Computed values

HfSi2 (space group P6222), (11-20) surface, 10.6 Å film
functional: HSE06
remark: doubtful: it includes the strain energy of another functional's geometry
surface energy σ: 1.87 J/m²

MgTl2SiSe4 (space group I-42m), (100) surface, 4.0 Å film
functional: LAK
remark: doubtful: it includes the strain energy of another functional's geometry
surface energy σ: 0.25 J/m²

WCo5Al4 (space group P4/mmm), (110) surface, 3.9 Å film
functional: PET-OMat-S (machine-learned potential)
surface energy σ: 2.27 J/m²

CaAu<sub>3</sub>Zn<sub>3</sub>(0001) surface (space group P6<sub>3</sub>/m, No. 176), 8.4 Å thick film
functional: HSE06
remark: doubtful: it includes the strain energy of another functional's geometry
surface energy σ: 0.85 J/m²

Ag<sub>3</sub>Te(0001) surface (space group P6<sub>3</sub>/mmc, No. 194), 9.5 Å thick film
functional: r2SCAN+SOC
surface energy σ: 0.62 J/m²

YScCu (space group I4mm), (110) surface, 9.4 Å film
functional: SOGGA
remark: doubtful: it includes the strain energy of another functional's geometry
surface energy σ: 1.19 J/m²

LiTlSe<sub>2</sub>(110) surface (space group I-42d, No. 122), 10.5 Å thick film
functional: WC
remark: doubtful: it includes the strain energy of another functional's geometry
surface energy σ: 0.34 J/m²

Sc<sub>3</sub>As<sub>2</sub>(010) surface (space group Pnma, No. 62), 5.8 Å thick film
functional: r2SCAN
surface energy σ: 1.55 J/m²

BaZrP<sub>2</sub>(11-20) surface (space group R-3m, No. 166), 7.8 Å thick film
functional: HSE06
remark: doubtful: it includes the strain energy of another functional's geometry
surface energy σ: 0.76 J/m²

CaAg<sub>2</sub>Sn(100) surface (space group Pmmn, No. 59), 12.2 Å thick film
functional: LDA
remark: doubtful: it includes the strain energy of another functional's geometry
surface energy σ: 0.93 J/m²

Zr<sub>3</sub>Au<sub>2</sub>In(101) surface (space group P4/mmm, No. 123), 12.0 Å thick film
functional: r2SCAN
surface energy σ: 1.67 J/m²

PdCu<sub>3</sub>(100) surface (space group I4/mmm, No. 139), 7.4 Å thick film
functional: r2SCAN
surface energy σ: 1.71 J/m²

MoRh<sub>2</sub>Zn(110) surface (space group P4/mmm, No. 123), 7.9 Å thick film
functional: PET-OMAD-S (machine-learned potential)
surface energy σ: 2.39 J/m²

RhPd<sub>8</sub>(100) surface (space group I4/mmm, No. 139), 8.2 Å thick film
functional: WC
remark: doubtful: it includes the strain energy of another functional's geometry
surface energy σ: 2.09 J/m²

MgCdZn3Te5 (space group Imm2), (010) surface, 8.8 Å film
functional: WC
remark: doubtful: it includes the strain energy of another functional's geometry
surface energy σ: 0.35 J/m²

InAu<sub>3</sub>Sn<sub>3</sub>(0001) surface (space group R-3, No. 148), 11.9 Å thick film
functional: PBEsol
surface energy σ: 0.44 J/m²

TaPd<sub>3</sub>(100) surface (space group P2<sub>1</sub>/m, No. 11), 9.5 Å thick film
functional: EAM (force field)
surface energy σ: 1.39 J/m²

CoAuSn6 (space group R-3), (11-20) surface, 12.6 Å film
functional: PET-OMat-S (machine-learned potential)
surface energy σ: 0.56 J/m²

Rb<sub>4</sub>IrO<sub>4</sub>(010) surface (space group C2/m, No. 12), 6.5 Å thick film
functional: MACE-MPA-0+D3(BJ) (machine-learned potential)
surface energy σ: 0.55 J/m²

AgAuS<sub>2</sub>(010) surface (space group C2/m, No. 12), 7.2 Å thick film
functional: HISS
remark: doubtful: it includes the strain energy of another functional's geometry
surface energy σ: 1.23 J/m²

MgPb<sub>2</sub>S<sub>3</sub>(010) surface (space group Immm, No. 71), 11.5 Å thick film
functional: HSE06
surface energy σ: 0.09 J/m²

V5Ge (space group Cmmm), (010) surface, 6.1 Å film
functional: r2SCAN-L
remark: doubtful: it includes the strain energy of another functional's geometry
surface energy σ: 3.08 J/m²

PtAg<sub>3</sub>(11-20) surface (space group R-3m, No. 166), 8.4 Å thick film
functional: MACE-MPA-0 (machine-learned potential)
surface energy σ: 1.07 J/m²

MnBiS2Br (space group C2/m), (100) surface, 6.2 Å film
functional: PET-OMat-S (machine-learned potential)
remark: not the ground state
surface energy σ: 0.35 J/m²

TiVMoPt(110) surface (space group F-43m, No. 216), 4.3 Å thick film
functional: PBEsol
surface energy σ: 2.41 J/m²

SrNi<sub>2</sub>P<sub>2</sub>(100) surface (space group I4/mmm, No. 139), 3.9 Å thick film
functional: MACE-MPA-0 (machine-learned potential)
surface energy σ: 0.84 J/m²

Co<sub>3</sub>Ni<sub>2</sub>(0001) surface (space group R-3m, No. 166), 10.0 Å thick film
functional: MACE-MPA-0 (machine-learned potential)
surface energy σ: 1.90 J/m²

InCu<sub>3</sub>Au<sub>4</sub>Sn<sub>4</sub>(100) surface (space group C2/m, No. 12), 19.9 Å thick film
functional: r2SCAN+SOC
remark: doubtful: it includes the strain energy of another functional's geometry
surface energy σ: 0.65 J/m²

TiRh<sub>2</sub>(010) surface (space group Cmmm, No. 65), 11.8 Å thick film
functional: r2SCAN+SOC
remark: doubtful: it includes the strain energy of another functional's geometry
surface energy σ: 2.59 J/m²

Pt<sub>8</sub>Ni(100) surface (space group I4/mmm, No. 139), 4.1 Å thick film
functional: r2SCAN
remark: doubtful
surface energy σ: 2.16 J/m²

RbHgBiBr<sub>6</sub>(11-20) surface (space group P312, No. 149), 11.0 Å thick film
functional: HSE06
remark: doubtful: the cells may differ in a second way, such as a distortion that only some of them made, so their differences needn't come from the stated change
surface energy σ: 0.05 J/m²

La<sub>3</sub>Au<sub>2</sub>Si<sub>4</sub>(001) surface (space group C2/m, No. 12), 8.3 Å thick film
functional: HSE06
remark: doubtful: it includes the strain energy of another functional's geometry
surface energy σ: 1.17 J/m²